Simulation summary

According to DFT-r2SCAN, the point defect O$_{\mathrm{i}}^{0}$ in ordered Hf$_{0.25}$Ti$_{0.75}$N in No. 221 (supercell size: 32 atoms) has a max. displacement of host atoms of 0.534 angstrom. At the PBE+D3(BJ) level, the point defect Li$_{\mathrm{i}}^{0}$ in Mo1 S6 Se2 W3 in No. 156 (supercell size: 36 atoms) shows a max. displacement of host atoms of 0.138 angstrom. According to DFT-PBE, the point defect B$_{\mathrm{i}}^{0}$ in ordered Hf$_{0.75}$Ti$_{0.25}$C in No. 166 (supercell size: 32 atoms) has a max. displacement of host atoms of 0.463 angstrom. According to DFT-PBEsol, the point defect v$_{\mathrm{O}}^{0}$ (next to 1 As) in As1 Li6 O8 Sb1 in No. 3 (supercell size: 32 atoms) has a max. displacement of host atoms of 0.386 angstrom. According to DFT-r2SCAN, a neutral O interstitial in Ta in Im-3m (32-atom cell) has a max. displacement of host atoms of 0.370 angstrom. At the DFT-PBE level, the point defect N$_{\mathrm{i}}^{0}$ in Hg1 In1 in No. 166 (supercell size: 32 atoms) shows a max. displacement of host atoms of 0.676 angstrom. According to DFT-r2SCAN, the point defect O$_{\mathrm{i}}^{0}$ in ordered Zr$_{0.5}$Ti$_{0.5}$O$_2$ in No. 7 (supercell size: 24 atoms) has a max. displacement of host atoms of 0.366 angstrom. According to PBE+D3(BJ), a neutral S interstitial in 2H-MoS2 in P63/mmc (under +0.75% of biaxial strain in the (0001) plane, 24-atom cell) has a max. displacement of host atoms of 0.971 angstrom. According to DFT-PBE, the point defect H$_{\mathrm{i}}^{0}$ in C1 O6 Si2 in No. 5 (supercell size: 36 atoms) has a max. displacement of host atoms of 0.977 angstrom. According to DFT-PBEsol, the point defect Cu$_{\mathrm{i}}^{0}$ in ordered CdAs$_{0.5}$P$_{1.5}$ in No. 5 (supercell size: 24 atoms) has a max. displacement of host atoms of 2.596 angstrom. According to DFT-PBEsol, the point defect O$_{\mathrm{i}}^{0}$ in Al2 O3 in No. 148 (supercell size: 40 atoms) has a max. displacement of host atoms of 0.476 angstrom. At the rVV10 level, the point defect H$_{\mathrm{i}}^{0}$ in Mo1 S2 Te2 W1 in No. 187 (supercell size: 24 atoms) shows a max. displacement of host atoms of 0.047 angstrom. According to DFT (LDA), the point defect v$_{\mathrm{F}}^{0}$ (next to 2 Co) in Co1 F6 Fe1 Na2 in No. 12 (supercell size: 30 atoms) has a max. displacement of host atoms of 0.314 angstrom. At the DFT-PBEsol level, the point defect Na$_{\mathrm{i}}^{0}$ in Na2 Te4 Zn3 in No. 215 (supercell size: 36 atoms) (remark: doubtful: the cells may differ in a second way, such as a distortion that only some of them made, so their differences needn't come from the stated change) shows a max. displacement of host atoms of 2.545 angstrom. At the DFT-r2SCAN level, the point defect v$_{\mathrm{Si}}^{0}$ (site 9 of 9) in ordered Ge$_{0.5}$Si$_{4.5}$C in No. 1 (supercell size: 24 atoms) shows a max. displacement of host atoms of 0.513 angstrom. According to DFT-PBE, a neutral Nb interstitial in Ba2FeNbO6 in Amm2 (30-atom cell) (remark: not the ground state) has a max. displacement of host atoms of 2.957 angstrom. At the DFT-PBE level, a neutral Mg interstitial in Mg2Zn3O5 in R3m (30-atom cell) shows a max. displacement of host atoms of 0.821 angstrom. At the DFT-PBE level, a neutral B interstitial in ZrGa3 in C2/m (32-atom cell) shows a max. displacement of host atoms of 0.427 angstrom. At the DFT-r2SCAN level, the point defect H$_{\mathrm{i}}^{0}$ in willemite-II Si$_3$N$_4$ (supercell size: 28 atoms) shows a max. displacement of host atoms of 0.087 angstrom. According to DFT-r2SCAN, the point defect C$_{\mathrm{i}}^{0}$ in H1 V2 in No. 141 (supercell size: 24 atoms) has a max. displacement of host atoms of 1.839 angstrom. At the DFT-PBEsol level, the point defect P$_{\mathrm{i}}^{0}$ in Ga1 P1 in No. 12 (biaxial ε$_∥$ = -1% on (11$\bar{2}$0), 36 atoms/cell) shows a max. displacement of host atoms of 1.261 angstrom. According to DFT-PBE, the point defect Zn$_{\mathrm{i}}^{0}$ in Cd2 Mg1 O2 S2 Zn1 in No. 38 (supercell size: 32 atoms) has a max. displacement of host atoms of 1.566 angstrom. At the DFT-PBE level, the point defect Li$_{\mathrm{i}}^{0}$ in ordered Mg$_{0.25}$Zn$_{0.75}$O in No. 156 (supercell size: 32 atoms) shows a max. displacement of host atoms of 0.137 angstrom. According to DFT-PBEsol, a neutral Cu interstitial in Sc2TiSiO7 in Cm (33-atom cell) has a max. displacement of host atoms of 0.884 angstrom.